DFT results

- rubidium sodium indium bromide Rb2NaInBr4 (space group P2/m): RS-DDH calculated Eg (direct) 4.918 eV
- Rb2ZrClI3Br2 (space group Cm), under uniaxial strain of +1% in the [001] direction: DFT-PBEsol calculated Eg (direct) 1.890 eV
- Al4NP2As (space group P-4m2), at the lattice parameters of Ga4NP2As: hybrid DFT (HSE06) calculated Eg (direct) 1.610 eV
- scandium aluminum nitride ScAlN2 (space group P3m1), (11-20) plane strained biaxially by +2%, remaining dimensions unchanged: hybrid DFT (HSE06) calculated Eg (direct) 4.388 eV
- Zn2GeSiN4 (space group I-42m), uniaxial strain ∥ [001]: -3%, transverse dimensions constant: LAK calculated Eg (direct) 2.869 eV
- GaAl2As3 (space group I-4m2), +2.4% biaxial strain in the (110) plane, other dimensions held: PBEsol+D3 calculated Eg (direct) 1.009 eV
- Ca4NSbTe (space group Cmcm): hybrid DFT (HSE06) calculated Eg (direct) 1.778 eV
- CaSn2Br6 (space group R-3m): PBE0 calculated Eg (direct) 3.609 eV